Calculations on Be_{C} in 3C-SiC in No. 216 (1×10²⁰ cm⁻³ defects in the +4 charge state, Be displaced on relaxation into an interstitial–vacancy-like pair, without phonon–carrier scattering) with HSE06 (partly with r²SCAN force constants) + T-matrix and Boltzmann transport (remark: the same calculation in r2SCAN missed its lab check on dopants that give free carriers; the defect's scattering is probably a little low; may not be converged in the phonon mesh; from a small supercell, whose images affect the defect strongly) yield a kL (T = 200 K) of 347 W/m-K, a kL (T = 400 K) of 180 W/m-K and a kL (T = 600 K) of 128 W/m-K.